With HSE06, we obtain for Pb3Sc4O9 (R-3) (on the lattice of Ba3Sc4O9) an avg. NN distance rNN of 2.184 Å and a mean first-shell distance at the Pb site of 2.823 Å.
With r²SCAN, we obtain for LiTlS (P3m1) (+2.25% shear strain between [0001] and [1-100]) an avg. NN distance rNN of 2.569 Å, a shortest Li–X distance (X in the first shell) of 2.389 Å and a longest Li bond length in the first coordination shell of 2.390 Å.
With r²SCAN, we obtain for trigonal RaSr2Se3 (P-3m1) (+2% biaxial strain parallel to (11-20), zero out-of-plane strain) an avg. NN distance rNN of 3.234 Å, a shortest Se–X distance (X in the first shell) of 3.202 Å and a longest Se bond length in the first coordination shell of 3.415 Å.
With r²SCAN, we obtain for rhombohedral Cu3C (R-3c) (constrained to the Ni3C lattice) an avg. NN distance rNN of 1.885 Å and an average distance from the Cu site to its 2 nearest neighbors of 1.885 Å.
Calculations on Mn3ZnS2Te2 (Pm) (+2.4% shear strain between [001] and [010]) with HSE06 yield an avg. NN distance rNN of 2.480 Å, a shortest Te–X distance (X in the first shell) of 2.616 Å and a longest Te bond length in the first coordination shell of 2.778 Å.
Calculations on HfMoB2 (Amm2) (on the lattice of TaMoB2) with r²SCAN yield an avg. NN distance rNN of 2.094 Å and an average distance from the Hf site to its 7 nearest neighbors of 2.412 Å.
Calculations on V4Cr (R-3m) (+0.75% shear strain between [11-20] and [0001]) with r²SCAN yield an avg. NN distance rNN of 2.508 Å, a shortest V–X distance (X in the first shell) of 2.495 Å and a longest V bond length in the first coordination shell of 2.940 Å.
Calculations on trigonal SrSn2Te3 (P-3m1) (constrained to the CaSn2Te3 lattice) with r²SCAN yield an avg. NN distance rNN of 3.183 Å and an average distance from the Sr site to its 6 nearest neighbors of 3.275 Å.
Calculations on ZrNb2WP4 (Pmm2) (on the lattice of TaNb2WP4) with r²SCAN yield an avg. NN distance rNN of 2.498 Å and an average distance from the Zr site to its 6 nearest neighbors of 2.578 Å.
Calculations on monoclinic Cu2SiS3 (Cc) (+3.6% shear, axes [010] and [100]) with HSE06 yield an avg. NN distance rNN of 2.178 Å, a shortest S–X distance (X in the first shell) of 2.087 Å and a longest S bond length in the first coordination shell of 2.401 Å.
Calculations on orthorhombic HfTaN (Cmmm) (constrained to the HfZrN lattice) with r²SCAN yield an avg. NN distance rNN of 2.212 Å and an average distance from the Ta site to its 3 nearest neighbors of 2.272 Å.
Calculations on Au3Ag2In (P-6m2) (+1.5% shear strain between [11-20] and [0001]) with r²SCAN yield an avg. NN distance rNN of 2.882 Å, a shortest In–X distance (X in the first shell) of 2.958 Å and a longest In bond length in the first coordination shell of 3.003 Å.
With r²SCAN, we obtain for rhombohedral Tl2CdPbBr6 (R3) (constrained to the Tl2SrPbBr6 lattice) an avg. NN distance rNN of 2.965 Å and an average distance from the Cd site to its 6 nearest neighbors of 2.852 Å.
With r²SCAN, we obtain for rhombohedral tetraindium triselenide (R-3m) (constrained to the In4Te3 lattice) an avg. NN distance rNN of 2.966 Å and an average distance from the Se site to its 6 nearest neighbors of 3.089 Å.
With r²SCAN, we obtain for tetragonal silver gallium disulfide (I-42d) (constrained to the AgInS2 lattice) an avg. NN distance rNN of 2.450 Å and an average distance from the Ga site to its 4 nearest neighbors of 2.371 Å.
With r²SCAN, we obtain for trigonal WCdInF6 (P312) (remark: doubtful: the cells may be in different spin or electronic states, so their differences needn't come from the stated change) an avg. NN distance rNN of 2.132 Å.
With r2SCAN+D3(BJ), we obtain for hexagonal TiSSe (P6_3mc) (constrained to the SnSSe lattice) an avg. NN distance rNN of 2.526 Å and an average distance from the Ti site to its 6 nearest neighbors of 2.553 Å.
Calculations on alpha-O (C2/m) (at 6 GPa) with HSE06+D3 (remark: doubtful: two programs disagree under rVV10) yield an avg. NN distance rNN of 1.206 Å.
With r²SCAN, we obtain for monoclinic ZnPb5Se6 (C2/m) (constrained to the CdPb5Se6 lattice) an avg. NN distance rNN of 2.863 Å and an average distance from the Zn site to its 6 nearest neighbors of 2.792 Å.
Calculations on trigonal ordered GaP0.5As0.375Sb0.125 (P3m1) (constrained to the In8P4As3Sb lattice) with r²SCAN yield an avg. NN distance rNN of 2.582 Å and an average distance from the Ga site to its 4 nearest neighbors of 2.628 Å.
With r²SCAN, we obtain for AlAsO4 (Cmcm) (on the lattice of AlPO4) an avg. NN distance rNN of 1.690 Å and an average distance from the As site to its 4 nearest neighbors of 1.672 Å.
With r²SCAN, we obtain for Ba3Lu4O9 (R3) (+1.5% shear strain between [1-100] and [0001]) an avg. NN distance rNN of 2.266 Å, a shortest O–X distance (X in the first shell) of 2.155 Å and a longest O bond length in the first coordination shell of 2.370 Å.
Calculations on rhombohedral CdGaSbS (R3m) (-2.4% biaxial strain parallel to (11-20), zero out-of-plane strain) with HSE06 yield an avg. NN distance rNN of 2.439 Å, a shortest Ga–X distance (X in the first shell) of 2.306 Å and a longest Ga bond length in the first coordination shell of 2.588 Å.
With r²SCAN, we obtain for tetragonal Li6S2Se (I4/mmm) (+1.5% biaxial strain parallel to (001), zero out-of-plane strain) an avg. NN distance rNN of 2.520 Å, a shortest S–X distance (X in the first shell) of 2.511 Å and a longest S bond length in the first coordination shell of 2.515 Å.